Computed values

HSEsol predicts that a neutral Pb antisite on the Sc site (PbSc) in ScRuPb₂O₆ (P2₁/c, #14) (40-atom cell) (remark: not the ground state) has a total spin moment per cell of 11 μB and a maximum site-projected spin moment of 1.656 μB.

MS1 predicts that a Sn substitutional on B (SnB) in chalcopyrite CuBS₂ (1 in 8) has a total spin moment per cell of 1 μB and a maximum site-projected spin moment of 0.224 μB.

DFT (PBEsol) gives a neutral As antisite on the N site (AsN) in CaMn₂NAs (Cmcm, #63) (30-atom cell) a total spin moment per cell of 0.001 μB and a maximum site-projected spin moment of 1.780 μB.

DFT (PBEsol) predicts that Se substituting for Si in Mg2Si (Fm-3m) (1 in 16) (remark: doubtful) has a total spin moment per cell of 0.480 μB and a maximum site-projected spin moment of 0.009 μB.